Within harmonic transition-state theory on RPBE//rev-vdW-DF2, the surface step SiIN(C(CH3)(NCH(CH3)2))(CH(CH3)2)* → SiI* + iPr-amd* on Ni/Si-terminated NiSi (010) (cell setting b < a < c) (iPr-amd: N,N'-diisopropylacetamidinate) (remark: the surface itself rearranges; may include a sideways shift of the top layer, which this method favours; only an estimate, as no saddle converged) is found to have a log10(kf/s⁻¹) at 200 °C of 11.4, a log10(kf/s⁻¹) at 300 °C of 11.7 and a log10(kf/s⁻¹) at 400 °C of 12.0. Within harmonic transition-state theory on optB88-vdW//rev-vdW-DF2, the reaction Ir(C2H4)2(acac)* → Ir(CH3C(O)CC(CH3)O)(C2H4)2* + H* on Ir(111) precovered with 7.4 Si per nm² (1.61 nm² cell, acac: acetylacetonate) (remark: the same calculation in rev-vdW-DF2 missed its lab check on clean surfaces' barriers; may be too fast, as any rise to the separated fragments isn't counted) is found to have a log10(kf/s⁻¹) at 200 °C of -1.6, a log10(kf/s⁻¹) at 300 °C of 0.9, a log10(kf/s⁻¹) at 400 °C of 2.7 and a log10 of the reactive sticking coefficient at 300 °C of 0.0. Within harmonic transition-state theory on rev-vdW-DF2, the reaction Si2H6* + Br* → SiH3SiH2* + HBr* on Sc/Si-terminated ScSi(010) (axes c < a < b) (remark: this method missed its lab check on barriers; no saddle, and the path may rise further) is found to have a log10 k_fwd (s⁻¹ per site, unit coverages) at 200 °C of -17.5, a log10 k_fwd (s⁻¹ per site, unit coverages) at 300 °C of -11.8, a log10 k_fwd (s⁻¹ per site, unit coverages) at 400 °C of -7.8 and a log10 of the backward rate constant in site⁻¹ s⁻¹ at 300 °C and unit coverages of 7.1. Within harmonic transition-state theory on rev-vdW-DF2, the reaction Al(Me-amd)I* → AlI* + Me-amd* on Al/Cu-terminated η2-CuAl(001) (axes b < c < a) (Me-amd: N,N'-dimethylacetamidinate) (remark: this method missed its lab check on barriers; the saddle has no imaginary mode on a rigid slab) is found to have a log10(kf/s⁻¹) at 200 °C of 3.4, a log10(kf/s⁻¹) at 300 °C of 5.3, a log10(kf/s⁻¹) at 400 °C of 6.6 and a log10 of the backward rate constant in site⁻¹ s⁻¹ at 300 °C and unit coverages of 6.7. Within harmonic transition-state theory on RPBE//rev-vdW-DF2, the reaction Al(hfac)I2* → Al(hfac)I* + I* on Al/Cu-terminated θ-CuAl2(101) (hfac: hexafluoroacetylacetonate) (remark: the reactant is unbound in this method, so this means little) is found to have a log10(kf/s⁻¹) at 200 °C of 11.7, a log10(kf/s⁻¹) at 300 °C of 11.8 and a log10(kf/s⁻¹) at 400 °C of 11.8. the bond-breaking step that turns adsorbed Hf(NH3)F3 into adsorbed Hf(NH2)F3 plus hydrogen adatom on Hf/N-terminated HfN(100) was studied in harmonic transition-state theory on RPBE//rev-vdW-DF2 (remark: the barrier may be too low, as DFT didn't follow the whole path), where its log10(kf/s⁻¹) at 200 °C equals 12.0, its log10(kf/s⁻¹) at 300 °C equals 12.0, its log10(kf/s⁻¹) at 400 °C equals 12.1 and its log10 of the backward rate constant in site⁻¹ s⁻¹ at 300 °C and unit coverages equals 0.3. the reaction Mo(CH2CHCH2)Cp(CO)2* + O* → Mo(CH2CHCH2)Cp(CO)* + CO2* on Mo(321) precovered with 10.8 O per nm² (1.67 nm² cell) was studied in harmonic transition-state theory on optB88-vdW//rev-vdW-DF2 (remark: the same calculation in rev-vdW-DF2 missed its lab check on clean surfaces' barriers; an adsorbed state may be short-lived; it may split as it lands; the barrier may be far too high, as the path may not begin at the reactant's lowest pose; the layer rearranges into a higher form than its reference, and a lower one may exist; only an estimate, as no saddle converged; may be too fast, as any rise to the separated fragments isn't counted), where its log10 k_fwd (s⁻¹ per site, unit coverages) at 200 °C equals -13.8, its log10 k_fwd (s⁻¹ per site, unit coverages) at 300 °C equals -9.4 and its log10 k_fwd (s⁻¹ per site, unit coverages) at 400 °C equals -6.2. Within harmonic transition-state theory on rev-vdW-DF2, the reaction SiI* → I* + Si* on Si/Ti-terminated Ti5Si3(0001) (remark: this method missed its lab check on barriers; the program warned about an electronic state; the saddle is mainly another motion than the bond's breaking) is found to have a log10(kf/s⁻¹) at 200 °C of 6.6, a log10(kf/s⁻¹) at 300 °C of 7.6, a log10(kf/s⁻¹) at 400 °C of 8.3 and a log10 of the backward rate constant in site⁻¹ s⁻¹ at 300 °C and unit coverages of -3.9. the ligand dissociation step Ru(acac)(CO)2(ad) → acac(ad) + Ru(CO)2(ad) on the (10-15) facet of Ru (acac: acetylacetonate) was studied in harmonic transition-state theory on RPBE//rev-vdW-DF2 (remark: the barrier may be too low, as DFT didn't follow the whole path), where its log10(kf/s⁻¹) at 200 °C equals 10.6, its log10(kf/s⁻¹) at 300 °C equals 11.0, its log10(kf/s⁻¹) at 400 °C equals 11.3 and its log10 of the backward rate constant in site⁻¹ s⁻¹ at 300 °C and unit coverages equals 5.4. the dissociation of SiClF* into SiF* and Cl* on the Si-terminated HfSi(210) surface (lattice parameters b < c < a) was studied in harmonic transition-state theory on r2SCAN+rVV10//rev-vdW-DF2 (remark: the same calculation in rev-vdW-DF2 missed its lab check on barriers), where its log10(kf/s⁻¹) at 200 °C equals 10.5, its log10(kf/s⁻¹) at 300 °C equals 10.9, its log10(kf/s⁻¹) at 400 °C equals 11.2 and its log10 of the backward rate constant in site⁻¹ s⁻¹ at 300 °C and unit coverages equals 11.0. Within harmonic transition-state theory on rev-vdW-DF2, CH3CH2CHC* → CH3CHCHC* + H* on the Si-terminated (10-11) surface of hexagonal MoSi2 (remark: this method missed its lab check on barriers) is found to have a log10(kf/s⁻¹) at 200 °C of 1.3, a log10(kf/s⁻¹) at 300 °C of 3.4, a log10(kf/s⁻¹) at 400 °C of 4.8 and a log10 of the backward rate constant in site⁻¹ s⁻¹ at 300 °C and unit coverages of 4.2. the Langmuir–Hinshelwood reaction of Ta(CH3)3Cl2* with H* yielding Ta(CH3)3Cl* and HCl* on N-terminated epsilon-TaN(10-11) was studied in harmonic transition-state theory on optB88-vdW//rev-vdW-DF2 (remark: the same calculation in rev-vdW-DF2 missed its lab check on barriers; a much lower path may exist; only an estimate, as no saddle converged; a reactant or product has no intact minimum), where its log10 k_fwd (s⁻¹ per site, unit coverages) at 200 °C equals -14.8, its log10 k_fwd (s⁻¹ per site, unit coverages) at 300 °C equals -9.8 and its log10 k_fwd (s⁻¹ per site, unit coverages) at 400 °C equals -6.2. Within harmonic transition-state theory on r2SCAN+rVV10//rev-vdW-DF2, CO loss from adsorbed Rh(hfac)(CO)2, Rh(hfac)(CO)2* → Rh(hfac)(CO)* + CO*, on Rh(111) at an B precoverage of 23.5 nm⁻² (1.57 nm² cell, hfac: hexafluoroacetylacetonate) (remark: the same calculation in rev-vdW-DF2 missed its lab check on clean surfaces' barriers; the surface itself rearranges; the layer has a lower arrangement that the search missed; the barrier may be too high, as the path starts above the reactants' lowest state; the search may have missed a lower arrangement of the layer; the slab's lower magnetic state isn't used; may be too fast, as any rise to the separated fragments isn't counted) is found to have a log10(kf/s⁻¹) at 200 °C of 6.2, a log10(kf/s⁻¹) at 300 °C of 7.3 and a log10(kf/s⁻¹) at 400 °C of 8.0. Within harmonic transition-state theory on r2SCAN+rVV10//rev-vdW-DF2, N(CH3)3 loss from AlH2(N(CH3)3)* to give AlH2* + N(CH3)3* on platinum (111) (remark: the same calculation in rev-vdW-DF2 missed its lab check on barriers; a pose with a barely broken bond is lower; the path may rise further; only an estimate, as no saddle converged; further bonds break past the saddle) is found to have a log10(kf/s⁻¹) at 200 °C of 9.7, a log10(kf/s⁻¹) at 300 °C of 10.2 and a log10(kf/s⁻¹) at 400 °C of 10.5. the dissociation of adsorbed SiH2I2 into adsorbed SiHI2 and H on CH2CHCH2-precovered Co/Si-terminated CoSi(100) (3.4 CH2CHCH2/nm²) (periodic surface cell of 1.17 square nanometres) was studied in harmonic transition-state theory on RPBE//rev-vdW-DF2 (remark: the layer rearranges into a higher form than its reference, and a lower one may exist; it may split as it lands; the reactant is unbound in this method, so this means little), where its log10(kf/s⁻¹) at 200 °C equals 13.0, its log10(kf/s⁻¹) at 300 °C equals 13.1 and its log10(kf/s⁻¹) at 400 °C equals 13.1. Within harmonic transition-state theory on r2SCAN+rVV10//rev-vdW-DF2, acetylacetonate deligation of adsorbed Al(acac)(CH3)2 to Al(CH3)2* + acac* on the Co(0001) surface (acac: acetylacetonate) (remark: the same calculation in rev-vdW-DF2 missed its lab check on barriers; its magnetic state may differ from rev-vdW-DF2's; a lower path, on which other bonds change too, may exist; only an estimate, as no saddle converged; further bonds break past the saddle) is found to have a log10(kf/s⁻¹) at 200 °C of -1.5, a log10(kf/s⁻¹) at 300 °C of 1.0, a log10(kf/s⁻¹) at 400 °C of 2.7, a log10 of the backward rate constant in site⁻¹ s⁻¹ at 300 °C and unit coverages of 4.7 and a log10 of the reactive sticking coefficient at 300 °C of -5.9. the reaction SiH2Cl2* → SiHCl2* + H* on Si-terminated C54-TiSi2(111) precovered with 5.9 I per nm² (1.36 nm² cell) was studied in harmonic transition-state theory on optB88-vdW//rev-vdW-DF2 (remark: the same calculation in rev-vdW-DF2 missed its lab check on clean surfaces' barriers; the surface itself rearranges; the layer rearranges into a lower form than its reference; the layer has a lower arrangement that the search missed; counts from the reactant's rearranged layer; the top may be too high, as its layer is in a higher form than the reactant's), where its log10(kf/s⁻¹) at 200 °C equals -0.6, its log10(kf/s⁻¹) at 300 °C equals 1.5 and its log10(kf/s⁻¹) at 400 °C equals 3.0. the reaction Ti(N(CH3)2)3(Cp)* → Ti(N(CH3)2)2(Cp)* + N(CH3)2* on Si-terminated TiSi(210) (axes b < c < a) was studied in harmonic transition-state theory on RPBE//rev-vdW-DF2 (remark: the reactant is unbound in this method, so this means little), where its log10(kf/s⁻¹) at 200 °C equals 1.5, its log10(kf/s⁻¹) at 300 °C equals 3.3 and its log10(kf/s⁻¹) at 400 °C equals 4.6. Within harmonic transition-state theory on optB88-vdW//rev-vdW-DF2, CH2CH(a) → C2H2(a) + H(a) on the Al-terminated (10-11) face of Ni2Al3 (remark: the same calculation in rev-vdW-DF2 missed its lab check on barriers) is found to have a log10(kf/s⁻¹) at 200 °C of 7.5, a log10(kf/s⁻¹) at 300 °C of 8.5, a log10(kf/s⁻¹) at 400 °C of 9.2 and a log10 of the backward rate constant in site⁻¹ s⁻¹ at 300 °C and unit coverages of 3.8. the reaction Ti(CH3CH(CH2)CH3)CpCl2* → TiCpCl2* + CH3CH(CH2)CH3* on Al-terminated γ-TiAl(110) was studied in harmonic transition-state theory on RPBE//rev-vdW-DF2 (remark: a lower path, on which other bonds change too, may exist), where its log10(kf/s⁻¹) at 200 °C equals 7.6, its log10(kf/s⁻¹) at 300 °C equals 8.7 and its log10(kf/s⁻¹) at 400 °C equals 9.4. Within harmonic transition-state theory on rev-vdW-DF2, the decomposition of MoI4* to MoI3* + I* over silicon-terminated Mo3Si(110) with preadsorbed chlorine (7.4 atoms/nm²) (periodic surface cell of 1.35 square nanometres) (remark: this method missed its lab check on clean surfaces' barriers; the layer rearranges into a higher form than its reference, and a lower one may exist; may be too fast, as any rise to the separated fragments isn't counted) is found to have a log10(kf/s⁻¹) at 200 °C of 9.1, a log10(kf/s⁻¹) at 300 °C of 9.7 and a log10(kf/s⁻¹) at 400 °C of 10.1. the reaction OH* → H* + O* on Ni-terminated δ-Ni2Si(100) (axes b < a < c) precovered with 13.4 Si per nm² (periodic surface cell of 1.05 square nanometres) was studied in harmonic transition-state theory on r2SCAN+rVV10//rev-vdW-DF2 (remark: the same calculation in rev-vdW-DF2 missed its lab check on clean surfaces' barriers; the surface itself rearranges; the barrier may be too high, as the path starts above the reactants' lowest state), where its log10(kf/s⁻¹) at 200 °C equals 1.0, its log10(kf/s⁻¹) at 300 °C equals 3.0, its log10(kf/s⁻¹) at 400 °C equals 4.4 and its log10 of the backward rate constant in site⁻¹ s⁻¹ at 300 °C and unit coverages equals -4.5. the reaction Ru(chd)* → Ru* + chd* on Al/Ru-terminated RuAl(110) (chd: 1,3-cyclohexadiene) was studied in harmonic transition-state theory on r2SCAN+rVV10//rev-vdW-DF2 (remark: the same calculation in rev-vdW-DF2 missed its lab check on barriers; the slab's lower magnetic state isn't used), where its log10(kf/s⁻¹) at 200 °C equals 2.3, its log10(kf/s⁻¹) at 300 °C equals 4.0, its log10(kf/s⁻¹) at 400 °C equals 5.2 and its log10 of the backward rate constant in site⁻¹ s⁻¹ at 300 °C and unit coverages equals 7.1. Within harmonic transition-state theory on rev-vdW-DF2, the reaction H2* → 2 H* on Al-terminated Al3Ta(110) precovered with 6.5 I per nm² (1.4 nm² cell) (remark: this method missed its lab check on clean surfaces' barriers; the layer has a lower arrangement that the search missed; the layer rearranges into a higher form than its reference, and a lower one may exist; the saddle is mainly another motion than the bond's breaking) is found to have a log10(kf/s⁻¹) at 200 °C of 1.8, a log10(kf/s⁻¹) at 300 °C of 3.3, a log10(kf/s⁻¹) at 400 °C of 4.3 and a log10 γ (reaction probability per gas-phase collision with the surface, no blocking by the layer, 300 °C) of -8.5. Within harmonic transition-state theory on rev-vdW-DF2, cyclo[CH(SiI2)CHCHCHCH]* -> (C5H5)* + SiI2* on Si-terminated ZrSi2(021), cell axes c < a < b (remark: this method missed its lab check on barriers; the barrier may be far too high, as the top wasn't joined to the reactant; no saddle, as the path falls straight to the products) is found to have a log10(kf/s⁻¹) at 200 °C of 11.3, a log10(kf/s⁻¹) at 300 °C of 11.8, a log10(kf/s⁻¹) at 400 °C of 12.2 and a log10 of the backward rate constant in site⁻¹ s⁻¹ at 300 °C and unit coverages of 6.4. Ir(CH2CCH2)* → Ir* + CH2CCH2* on the Si-terminated IrSi(011) surface (b < a < c setting) with 16.5 Si nm⁻² preadsorbed (periodic surface cell of 1.57 square nanometres) was studied in harmonic transition-state theory on optB88-vdW//rev-vdW-DF2 (remark: the same calculation in rev-vdW-DF2 missed its lab check on clean surfaces' barriers; the surface itself rearranges; the barrier may be too low, as DFT didn't follow the whole path), where its log10(kf/s⁻¹) at 200 °C equals 5.3, its log10(kf/s⁻¹) at 300 °C equals 6.9, its log10(kf/s⁻¹) at 400 °C equals 8.0 and its log10 of the backward rate constant in site⁻¹ s⁻¹ at 300 °C and unit coverages equals -8.3. Within harmonic transition-state theory on RPBE//rev-vdW-DF2, the reaction Ni(dmap)2* → Ni(CH3N(CH3)CH2C(CH3)O)(dmap)* + H* on Al/Ni-terminated NiAl(110) precovered with 11.0 H per nm² (1.64 nm² cell, dmap: 1-dimethylamino-2-propoxide) (remark: the saddle has no imaginary mode on a rigid slab; may be too fast, as any rise to the separated fragments isn't counted) is found to have a log10(kf/s⁻¹) at 200 °C of -8.3, a log10(kf/s⁻¹) at 300 °C of -4.8 and a log10(kf/s⁻¹) at 400 °C of -2.3. Within harmonic transition-state theory on rev-vdW-DF2, SiCl2CH3(a) → CH3(a) + SiCl2(a), CoSi2(110), Co/Si termination (remark: this method missed its lab check on barriers) is found to have a log10(kf/s⁻¹) at 200 °C of 1.8, a log10(kf/s⁻¹) at 300 °C of 3.6, a log10(kf/s⁻¹) at 400 °C of 4.8 and a log10 of the backward rate constant in site⁻¹ s⁻¹ at 300 °C and unit coverages of 6.4.